Computed values

Task: estimate the r2SCAN+rVV10 result for tetragonal RbThIr3Ge3 (space group P4/nmm, #129).
Answer: magnetization M 0.00 Bohr magnetons per atom

Q: What does DFT (r2SCAN) give for monoclinic CuHgBeAlTe4 (space group Pc, #7)?
A: The magnetization M is 0.00 Bohr magnetons per atom.